Simulation summary

- a Si vacancy near the interface of SiO2 on Si(111), 3.8 Å into the Si from interface 2, at a site bonded to 4 Si: HSE06 (remark: one site in one model; a metastable level; the defect moves or rebonds away from this site; a nearby site is lower; a lower state of another sort isn't counted; this method missed its lab check) (+2/+1) charge transition level above the Si VBM 0.93 eV, trap level depth E_c − E_t for the +2/+1 transition, relative to E_c of silicon 0.19 eV, (+2/+1) charge transition level above the a-SiO2 VBM 4.58 eV, depth of the (+2/+1) defect level below the conduction band edge of amorphous SiO2 2.89 eV
- oxygen vacancy (V_O) in the vicinity of the Si4O5N2/Si(001) interface, 4.7 Å into the amorphous Si4O5N2 from interface 1, at a site bonded to 2 Si: TASK (remark: one site in one model; the defect moves or rebonds away from this site; its rebonding leaves an atom further out short of a bond; the same calculation in HSE06 missed its lab check) (+1/0) charge transition level above the Si VBM 0.10 eV
- interstitial H near the interface of HfO2 on Si(001), 0.7 Å into the amorphous HfO2 from interface 1, the upper (001) face of Si against HfO2, bonded to 1 O at charge +1, bonded to 1 Hf + 1 Si at charge -1: r²SCAN (remark: one site in one model; one charge is only metastable; its rebonding leaves an atom further out short of a bond; its depth differs with its charge; the same calculation in HSE06 missed its lab check) (+1/0) charge transition level above the Si VBM 2.19 eV
- interstitial H near the interface of HfO2/SiO2 on Si(001), 1.3 Å into the amorphous SiO2 from interface 1, the upper (001) face of Si against SiO2, bonded to 1 Si at charge +1, bonded to 1 Si at charge -1: HISS (remark: one site in one model; a metastable level in HSE06; its rebonding leaves an atom further out short of a bond; the same calculation in HSE06 missed its lab check) (0/-1) charge transition level above the Si VBM 0.32 eV
- near-interfacial V_Si center in a Si3N4-on-Si(001) stack, 1.2 Å into the Si from interface 1: TASK (remark: one site in one model; includes a wider rearrangement of the stack; the carrier is trapped on other atoms nearby; its rebonding leaves an atom further out short of a bond; the same calculation in HSE06 missed its lab check) (0/-1) charge transition level above the Si VBM 0.36 eV